Relaxed structures from a DFT study of the reaction MoO2Cl2* + Si* → MoO2Cl* + SiCl* on Si-terminated Mo3Si(110) precovered with 11.8 O per nm²

They can include metastable forms and reference structures, such as a clean host or a free molecule. Learned potentials proposed many of the starting structures, and made any amorphous part.

A slab (Mo48O16Si24), relaxed in rev-vdW-DF2 with the first 32 atoms held:
88
Lattice="11.9807 0 0 -3.9936 11.2955 0 0 0 22.5" pbc="T T F"
Si 5.99 0 6
Si 9.984 1.412 6
Si 1.997 2.824 6
Si 5.99 4.236 6
Si -1.997 5.648 6
Si 1.997 7.06 6
Si 5.99 8.472 6
Si -1.997 9.884 6
Mo 0.499 0.706 6.865
Mo 3.494 0.706 6.865
Mo -0.499 3.53 6.865
Mo 8.486 3.53 6.865
Mo 4.493 6.354 6.865
Mo 7.488 6.354 6.865
Mo 0.499 9.178 6.865
Mo 3.494 9.178 6.865
Mo 7.987 0.706 7.729
Mo 5.99 2.118 7.729
Mo 3.994 3.53 7.729
Mo 1.997 4.942 7.729
Mo 0 6.354 7.729
Mo -1.997 7.766 7.729
Mo 7.987 9.178 7.729
Mo 5.99 10.589 7.729
Mo 1.498 2.118 8.594
Mo 10.483 2.118 8.594
Mo 6.489 4.942 8.594
Mo 9.485 4.942 8.594
Mo 2.496 7.766 8.594
Mo 5.491 7.766 8.594
Mo -1.498 10.589 8.594
Mo 1.498 10.589 8.594
Si 0.014 4.262 9.446
Si 3.955 5.632 9.407
Si 0.004 8.494 9.443
Si 3.993 9.934 9.425
Si 3.98 1.377 9.486
Si 8.005 2.864 9.461
Si 8.019 7.042 9.476
Si -3.952 11.267 9.465
Mo 2.529 3.56 10.348
Mo 1.451 6.308 10.299
Mo -1.45 6.368 10.301
Mo -2.502 9.128 10.332
Mo 6.509 9.236 10.277
Mo 9.49 0.653 10.352
Mo 6.533 0.79 10.388
Mo 5.457 3.499 10.39
Mo 0.038 2.146 11.013
Mo 5.912 6.349 11.024
Mo 10.028 3.536 11.109
Mo 4.027 7.798 11.079
Mo 2.037 9.211 11.112
Mo 1.962 0.681 11.379
Mo 7.92 4.944 11.369
Mo 0.032 10.578 11.388
Mo 3.466 5.045 12.046
Mo -0.3 7.744 12.01
Mo 7.717 2.263 12.061
Mo 7.413 10.626 12.106
Mo 4.379 2.076 12.158
Mo 0.531 5.002 12.233
Mo 8.499 7.707 12.193
Mo 4.672 10.817 12.392
O 7.048 6.388 12.637
Si 2.195 7.129 12.699
Si 5.759 8.591 12.729
Si -1.955 5.772 12.771
Si 6.24 0.154 12.872
Si -2.09 9.523 12.918
O 2.793 9.878 13.017
O 2.586 1.706 13.131
O 9.517 2.774 13.068
O 7.245 3.992 13.148
O 4.657 0.275 13.201
Si 10.841 1.794 13.243
Si 5.561 4.169 13.182
O -0.472 9.478 13.193
O -2.801 10.975 13.209
Si 1.298 2.722 13.283
O 7.23 8.824 13.497
O 10.231 0.27 13.6
O 1.959 4.213 13.589
O 0.807 6.831 13.559
O 7.511 0.89 13.659
O -0.922 4.939 13.71
O 5.003 2.809 13.915
O 0.073 2.228 14.31
